crystal; case; method; remark; result
gas-phase reaction ZnCl(hfac) → ZnCl + hfac; hfac: hexafluoroacetylacetonato; a collision-limit estimate on ωB97M-V//PBE0-D3(BJ); not checked against measurements; "log10 of an upper bound on the high-pressure rate constant in s⁻¹ (200 °C) -25.7; log10 of an upper bound on the high-pressure rate constant in s⁻¹ (300 °C) -17.7; log10 of an upper bound on the high-pressure rate constant in s⁻¹ (400 °C) -12.2"
gas-phase reaction SiH3(nBu) → SiH3 + nBu; -; a collision-limit estimate on ωB97M(2)//PBE0-D3(BJ); not checked against measurements; "log10 of an upper bound on the high-pressure rate constant in s⁻¹ (200 °C) -20.7; log10 of an upper bound on the high-pressure rate constant in s⁻¹ (300 °C) -13.7; log10 of an upper bound on the high-pressure rate constant in s⁻¹ (400 °C) -8.8"
the gas-phase reaction SnCl3(OSiH3) → SnCl2(OSiH3) + Cl; -; a collision-limit estimate on CCSD(T)//PBE0-D3(BJ); not checked against measurements; "log10 of an upper bound on the high-pressure rate constant in s⁻¹ (200 °C) -21.5; log10 of an upper bound on the high-pressure rate constant in s⁻¹ (300 °C) -14.7; log10 of an upper bound on the high-pressure rate constant in s⁻¹ (400 °C) -10.0"
gas-phase reaction Ag(iPr-fmd) → Ag + iPr-fmd; iPr-fmd: N,N'-diisopropylformamidinato; a collision-limit estimate on PBE0-D3(BJ); not checked against measurements; "log10 of an upper bound on the high-pressure rate constant in s⁻¹ (200 °C) -3.4; log10 of an upper bound on the high-pressure rate constant in s⁻¹ (300 °C) 0.2; log10 of an upper bound on the high-pressure rate constant in s⁻¹ (400 °C) 2.8"
gas-phase reaction AsI2 → AsI + I; -; a collision-limit estimate on PBE0-D3(BJ); not checked against measurements; "log10 of an upper bound on the high-pressure rate constant in s⁻¹ (200 °C) -6.6; log10 of an upper bound on the high-pressure rate constant in s⁻¹ (300 °C) -2.7; log10 of an upper bound on the high-pressure rate constant in s⁻¹ (400 °C) 0.0"
the gas-phase reaction TeHMe → TeMe + H; -; a collision-limit estimate on PBE0-D3(BJ); "not checked against measurements; spin-orbit coupling is treated only roughly"; "log10 of an upper bound on the high-pressure rate constant in s⁻¹ (200 °C) -12.8; log10 of an upper bound on the high-pressure rate constant in s⁻¹ (300 °C) -7.8; log10 of an upper bound on the high-pressure rate constant in s⁻¹ (400 °C) -4.3"
gas-phase reaction ReI6 → ReI5 + I; -; a collision-limit estimate on PBE0-D3(BJ); "not checked against measurements; the functionals disagree widely; a species has a lower, rearranged form; at the collision or kT/h limit"; "log10 of an upper bound on the high-pressure rate constant in s⁻¹ (300 °C) 13.1; log10 of an upper bound on the high-pressure rate constant in s⁻¹ (400 °C) 13.1"
the gas-phase reaction ZnH(OtBu) → ZnH + OtBu; -; a collision-limit estimate on r2SCAN-D4//PBE0-D3(BJ); not checked against measurements; "log10 of an upper bound on the high-pressure rate constant in s⁻¹ (200 °C) -21.4; log10 of an upper bound on the high-pressure rate constant in s⁻¹ (300 °C) -14.5; log10 of an upper bound on the high-pressure rate constant in s⁻¹ (400 °C) -9.7"
gas-phase reaction In(SiH3)Cl2 → InCl2 + SiH3; -; a collision-limit estimate on ωB97M-V//PBE0-D3(BJ); not checked against measurements; "log10 of an upper bound on the high-pressure rate constant in s⁻¹ (200 °C) -10.6; log10 of an upper bound on the high-pressure rate constant in s⁻¹ (300 °C) -5.5; log10 of an upper bound on the high-pressure rate constant in s⁻¹ (400 °C) -2.0"
gas-phase reaction Cu(hfac)(PMe3) → Cu(hfac) + PMe3; hfac: hexafluoroacetylacetonato; a collision-limit estimate on ωB97M(2)//PBE0-D3(BJ); not checked against measurements; "log10 of an upper bound on the high-pressure rate constant in s⁻¹ (200 °C) -5.2; log10 of an upper bound on the high-pressure rate constant in s⁻¹ (300 °C) -1.1; log10 of an upper bound on the high-pressure rate constant in s⁻¹ (400 °C) 1.7"
gas-phase reaction GeMe3(OSiH3) → GeMe3 + OSiH3; -; a collision-limit estimate on ωB97M-V//PBE0-D3(BJ); not checked against measurements; "log10 of an upper bound on the high-pressure rate constant in s⁻¹ (200 °C) -32.9; log10 of an upper bound on the high-pressure rate constant in s⁻¹ (300 °C) -23.9; log10 of an upper bound on the high-pressure rate constant in s⁻¹ (400 °C) -17.6"
gas-phase reaction WCl(NH2)5 → W(NH2)5 + Cl; -; a collision-limit estimate on ωB97M(2)//PBE0-D3(BJ); not checked against measurements; "log10 of an upper bound on the high-pressure rate constant in s⁻¹ (200 °C) -12.5; log10 of an upper bound on the high-pressure rate constant in s⁻¹ (300 °C) -7.3; log10 of an upper bound on the high-pressure rate constant in s⁻¹ (400 °C) -3.5"
the gas-phase reaction InMe2(GeH3) → InMe2 + GeH3; -; a collision-limit estimate on ωB97M(2)//PBE0-D3(BJ); not checked against measurements; "log10 of an upper bound on the high-pressure rate constant in s⁻¹ (200 °C) -11.5; log10 of an upper bound on the high-pressure rate constant in s⁻¹ (300 °C) -6.5; log10 of an upper bound on the high-pressure rate constant in s⁻¹ (400 °C) -3.1"
gas-phase reaction NiCl2(cod) → NiCl(cod) + Cl; cod: 1,5-cyclooctadiene; a collision-limit estimate on ωB97M-V//PBE0-D3(BJ); "not checked against measurements; unsure, as CCSD(T) disagrees; a ground state's spin is unsure"; "log10 of an upper bound on the high-pressure rate constant in s⁻¹ (200 °C) -12.5; log10 of an upper bound on the high-pressure rate constant in s⁻¹ (300 °C) -7.4; log10 of an upper bound on the high-pressure rate constant in s⁻¹ (400 °C) -3.8"
gas-phase reaction TaCl5(py) → TaCl5 + pyridine; py: pyridine; a collision-limit estimate on r2SCAN-D4//PBE0-D3(BJ); not checked against measurements; "log10 of an upper bound on the high-pressure rate constant in s⁻¹ (200 °C) 6.2; log10 of an upper bound on the high-pressure rate constant in s⁻¹ (300 °C) 8.4; log10 of an upper bound on the high-pressure rate constant in s⁻¹ (400 °C) 9.9"
the gas-phase reaction TiCl3(NMe2) → TiCl3 + NMe2; -; a collision-limit estimate on r2SCAN-D4//PBE0-D3(BJ); not checked against measurements; "log10 of an upper bound on the high-pressure rate constant in s⁻¹ (200 °C) -14.9; log10 of an upper bound on the high-pressure rate constant in s⁻¹ (300 °C) -9.0; log10 of an upper bound on the high-pressure rate constant in s⁻¹ (400 °C) -4.9"
gas-phase reaction SiH2(NMe2)2 → SiH2(NMe2) + NMe2; -; a collision-limit estimate on r2SCAN-D4//PBE0-D3(BJ); not checked against measurements; "log10 of an upper bound on the high-pressure rate constant in s⁻¹ (200 °C) -18.5; log10 of an upper bound on the high-pressure rate constant in s⁻¹ (300 °C) -11.7; log10 of an upper bound on the high-pressure rate constant in s⁻¹ (400 °C) -7.0"
gas-phase reaction MnI2 → MnI + I; -; a collision-limit estimate on PBE0-D3(BJ); not checked against measurements; "log10 of an upper bound on the high-pressure rate constant in s⁻¹ (200 °C) -17.8; log10 of an upper bound on the high-pressure rate constant in s⁻¹ (300 °C) -11.8; log10 of an upper bound on the high-pressure rate constant in s⁻¹ (400 °C) -7.6"
gas-phase reaction MgCpMe → MgCp + Me; -; a collision-limit estimate on PBE0-D3(BJ); not checked against measurements; "log10 of an upper bound on the high-pressure rate constant in s⁻¹ (200 °C) -10.8; log10 of an upper bound on the high-pressure rate constant in s⁻¹ (300 °C) -5.8; log10 of an upper bound on the high-pressure rate constant in s⁻¹ (400 °C) -2.3"
gas-phase reaction TiI4 → TiI3 + I; -; a collision-limit estimate on r2SCAN-D4//PBE0-D3(BJ); not checked against measurements; "log10 of an upper bound on the high-pressure rate constant in s⁻¹ (200 °C) -10.7; log10 of an upper bound on the high-pressure rate constant in s⁻¹ (300 °C) -5.8; log10 of an upper bound on the high-pressure rate constant in s⁻¹ (400 °C) -2.3"
gas-phase reaction [BHMe2]2 → 2 BHMe2; -; a collision-limit estimate on ωB97M(2)//PBE0-D3(BJ); not checked against measurements; "log10 of an upper bound on the high-pressure rate constant in s⁻¹ (200 °C) 9.2; log10 of an upper bound on the high-pressure rate constant in s⁻¹ (300 °C) 11.1; log10 of an upper bound on the high-pressure rate constant in s⁻¹ (400 °C) 12.4"
the gas-phase reaction GeCl3(NH2) → GeCl2(NH2) + Cl; -; a collision-limit estimate on ωB97M(2)//PBE0-D3(BJ); not checked against measurements; "log10 of an upper bound on the high-pressure rate constant in s⁻¹ (200 °C) -25.0; log10 of an upper bound on the high-pressure rate constant in s⁻¹ (300 °C) -17.7; log10 of an upper bound on the high-pressure rate constant in s⁻¹ (400 °C) -12.5"
gas-phase reaction ZrCp(NMe2)3 → Zr(NMe2)3 + Cp; -; a collision-limit estimate on ωB97M-V//PBE0-D3(BJ); not checked against measurements; "log10 of an upper bound on the high-pressure rate constant in s⁻¹ (200 °C) -25.0; log10 of an upper bound on the high-pressure rate constant in s⁻¹ (300 °C) -17.1; log10 of an upper bound on the high-pressure rate constant in s⁻¹ (400 °C) -11.6"
the gas-phase reaction SbMe → Sb + Me; -; a collision-limit estimate on CCSD(T)//PBE0-D3(BJ); not checked against measurements; "log10 of an upper bound on the high-pressure rate constant in s⁻¹ (200 °C) -6.0; log10 of an upper bound on the high-pressure rate constant in s⁻¹ (300 °C) -2.2; log10 of an upper bound on the high-pressure rate constant in s⁻¹ (400 °C) 0.5"